Simulation summary

Formula  Case  Method  Remark  Result
2H-WS2 (P63/mmc) with Nb on 4.17% of the W sites (7.7×10²⁰ cm⁻³)  bulk layered crystal, periodic array of neutral dopants, at the undoped r2SCAN+rVV10 lattice, no spin-orbit coupling  TASK on r2SCAN+rVV10 geometries  the same calculation in HSE06 missed its lab check  rigid-band optical effective mass of the undoped host along the c axis at the same hole density 0.923 m_0; optical effective mass perpendicular to the c axis of the undoped host in the rigid-band approximation at the same hole concentration 0.698 m_0
heavily magnesium-doped GaN (P63mc, 6.25% of the gallium replaced, 2.7×10²¹ dopant atoms/cm³)  periodically repeated neutral dopants, lattice constants fixed at the undoped r2SCAN values, no SOC  LAK on r2SCAN geometries  the same calculation in HSE06 missed its lab check  rigid-band optical effective mass of the undoped host along the c axis at the same hole density 1.44 m_0; optical effective mass perpendicular to the c axis of the undoped host in the rigid-band approximation at the same hole concentration 1.46 m_0
2H-MoS2:Nb (P63/mmc, [Nb] = 7.7×10²⁰ cm⁻³, 4.17% of Mo sites)  bulk layered structure, periodically repeated neutral impurities, r2SCAN+rVV10 lattice of the pure host, spin-orbit coupling not included  TASK on r2SCAN+rVV10 geometries  the same calculation in HSE06 missed its lab check  rigid-band optical effective mass of the undoped host along the c axis at the same hole density 1.02 m_0; optical effective mass perpendicular to the c axis of the undoped host in the rigid-band approximation at the same hole concentration 0.748 m_0
InGaZnO4 (R3m) with Hf on 11.1% of the In sites (1.4×10²¹ cm⁻³)  crystal with Ga and Zn in separate layers, periodic array of neutral dopants, at the undoped r2SCAN lattice, site symmetry m, no spin-orbit coupling  HSE06 on r2SCAN geometries  this method missed its lab check; another form is close in energy, and other methods may prefer it  rigid-band optical mass m*_opt along c of the undoped crystal at matched electron density 0.534 m_0; Drude effective mass transverse to the c axis of the dopant-free host with the same number of electrons in rigid bands 0.424 m_0
R3m InGaZnO4 with 25% of the Zn atoms replaced by Si (3.1×10²¹ cm⁻³)  gallium and zinc occupying different crystal layers, neutral dopant superlattice, r2SCAN cell parameters of the undoped host, SOC excluded  LAK on r2SCAN geometries  the same calculation in HSE06 missed its lab check  rigid-band optical mass m*_opt along c of the undoped crystal at matched electron density 1.04 m_0; Drude effective mass transverse to the c axis of the dopant-free host with the same number of electrons in rigid bands 0.694 m_0
heavily phosphorus-doped 4H-SiC (P6_3mc) with 0.781% silicon-site substitution (3.8×10²⁰ cm⁻³)  periodic supercell, dopant charge state q = 0, k site next to 4 C, undoped r2SCAN cell parameters, site point group 3m, SOC not included  LAK on r2SCAN geometries  the same calculation in HSE06 missed its lab check; another form is close in energy, and other methods may prefer it  rigid-band optical mass m*_opt along c of the undoped crystal at matched electron density 0.460 m_0; Drude effective mass transverse to the c axis of the dopant-free host with the same number of electrons in rigid bands 0.405 m_0
Si3Ge (space group P-4m2) in which Ga replaces 6.25% of the Ge atoms (7.5×10²⁰ cm⁻³)  atomically ordered alloy, neutral dopants on a regular lattice, r2SCAN cell of the dopant-free crystal, SOC off  TASK on r2SCAN geometries  the same calculation in HSE06 missed its lab check  rigid-band optical effective mass of the undoped host along the c axis at the same hole density 0.314 m_0; optical effective mass perpendicular to the c axis of the undoped host in the rigid-band approximation at the same hole concentration 0.315 m_0
2H-WS2 (P63/mmc) with Ta on 4.17% of the W sites (7.7×10²⁰ cm⁻³)  bulk layered crystal, periodic array of neutral dopants, at the undoped r2SCAN+rVV10 lattice, no spin-orbit coupling  r2SCAN on r2SCAN+rVV10 geometries  the same calculation in HSE06 missed its lab check  rigid-band optical effective mass of the undoped host along the c axis at the same hole density 0.957 m_0; optical effective mass perpendicular to the c axis of the undoped host in the rigid-band approximation at the same hole concentration 0.728 m_0
heavily tin-doped GaN (P63mc, 6.25% of the gallium replaced, 2.7×10²¹ dopant atoms/cm³)  periodically repeated neutral dopants, lattice constants fixed at the undoped r2SCAN values, no SOC  TASK on r2SCAN geometries  the same calculation in HSE06 missed its lab check  rigid-band optical mass m*_opt along c of the undoped crystal at matched electron density 0.557 m_0; Drude effective mass transverse to the c axis of the dopant-free host with the same number of electrons in rigid bands 0.629 m_0
heavily niobium-doped ZnO (P63mc, 6.25% of the zinc replaced, 2.6×10²¹ dopant atoms/cm³)  periodically repeated neutral dopants, lattice constants fixed at the undoped r2SCAN values, no SOC  r2SCAN meta-GGA  the same calculation in HSE06 missed its lab check  rigid-band optical mass m*_opt along c of the undoped crystal at matched electron density 0.570 m_0; Drude effective mass transverse to the c axis of the dopant-free host with the same number of electrons in rigid bands 0.592 m_0
Ta-substituted SnO2 (P42/mnm, Sn-site dopant fraction x = 6.25%, N_Ta = 1.7×10²¹ cm⁻³)  periodically repeated neutral dopants, lattice constants fixed at the undoped r2SCAN values, no SOC  TASK on r2SCAN geometries  the same calculation in HSE06 missed its lab check; dopant states pin the Fermi level, so the carrier count is an estimate  rigid-band optical mass m*_opt along c of the undoped crystal at matched electron density 0.376 m_0; Drude effective mass transverse to the c axis of the dopant-free host with the same number of electrons in rigid bands 0.453 m_0
Si3Ge (P-4m2) with Al on 2.08% of the Ge sites (2.5×10²⁰ cm⁻³)  ordered alloy, periodic array of neutral dopants, at the undoped r2SCAN lattice, no spin-orbit coupling  LAK on r2SCAN geometries  the same calculation in HSE06 missed its lab check  rigid-band optical effective mass of the undoped host along the c axis at the same hole density 0.330 m_0; optical effective mass perpendicular to the c axis of the undoped host in the rigid-band approximation at the same hole concentration 0.332 m_0
4H-SiC (P63mc) with N on 2.78% of the C sites (1.3×10²¹ cm⁻³)  periodic array of neutral dopants, site beside 4 Si (hexagonal), at the undoped r2SCAN lattice, site symmetry 3m, no spin-orbit coupling  TASK on r2SCAN geometries  the same calculation in HSE06 missed its lab check; another form is close in energy, and other methods may prefer it  rigid-band optical mass m*_opt along c of the undoped crystal at matched electron density 0.631 m_0; Drude effective mass transverse to the c axis of the dopant-free host with the same number of electrons in rigid bands 0.369 m_0
As-substituted SnO2 (P42/mnm, Sn-site dopant fraction x = 6.25%, N_As = 1.7×10²¹ cm⁻³)  periodically repeated neutral dopants, lattice constants fixed at the undoped r2SCAN values, no SOC  r2SCAN meta-GGA  the same calculation in HSE06 missed its lab check  rigid-band optical mass m*_opt along c of the undoped crystal at matched electron density 0.399 m_0; Drude effective mass transverse to the c axis of the dopant-free host with the same number of electrons in rigid bands 0.489 m_0
Si3Ge (space group P-4m2) in which Ga replaces 2.08% of the Ge atoms (2.5×10²⁰ cm⁻³)  atomically ordered alloy, neutral dopants on a regular lattice, r2SCAN cell of the dopant-free crystal, SOC off  LAK on r2SCAN geometries  the same calculation in HSE06 missed its lab check  rigid-band optical effective mass of the undoped host along the c axis at the same hole density 0.330 m_0; optical effective mass perpendicular to the c axis of the undoped host in the rigid-band approximation at the same hole concentration 0.332 m_0
2H-WS2 (P63/mmc) with 6.25% of the S atoms replaced by Br (2.3×10²¹ cm⁻³)  bulk layered structure, periodically repeated neutral impurities, r2SCAN+rVV10 lattice of the pure host, spin-orbit coupling not included  LAK on r2SCAN+rVV10 geometries  the same calculation in HSE06 missed its lab check  rigid-band optical mass m*_opt along c of the undoped crystal at matched electron density 0.753 m_0; Drude effective mass transverse to the c axis of the dopant-free host with the same number of electrons in rigid bands 0.602 m_0